First-principles data

ωB97X-D3(BJ) run on intermediate in the gas-phase ligand-exchange reaction AlF3 + Ga(CH3)3 → Al(CH3)F2 + Ga(CH3)2F, singlet, with both the old and the new bonds finished: d(Ga–F) for the bond formed by the reaction = 2.03 Å, Mayer bond order of the Ga–F bond formed in the reaction = 0.35
ωB97X-D3(BJ) run on protonolysis reaction Ga(C2H5)F2(g) + HF(g) → GaF3(g) + C2H6(g) finished: distance between the newly bonded Ga and F atoms in the first product = 1.73 Å, first-product Mayer bond order for the newly created Ga–F bond = 1.06, Ga Hirshfeld charge (first product) = 0.83 e, newly formed H–C bond distance in product 2 = 1.10 Å, BO_Mayer(H–C) of the new bond in product 2 = 0.98
ωB97X-D3(BJ) run on the reactant complex of the gas-phase protolysis GaF3 + H2O2 → Ga(OOH)F2 + HF, singlet finished: Ga–F distance (bond broken in the reaction) = 1.78 Å, Ga-F Mayer bond order (bond broken by the reaction) = 0.89, H–O distance (bond broken in the reaction) = 0.99 Å, H-O Mayer bond order (bond broken by the reaction) = 0.92, d(Ga–O) for the bond formed by the reaction = 2.06 Å, Mayer bond order of the Ga–O bond formed in the reaction = 0.47
ωB97X-D3(BJ) run on abstraction reaction GaF3 + SiCl3 → GaF2 + SiCl3F in the gas phase finished: d(Ga-F) for the reacting bond of reactant 1 = 1.73 Å, Mayer bond order of the reacting Ga-F bond in the first reactant = 1.06, Hirshfeld atomic charge on gallium in reactant 1 = 0.83 e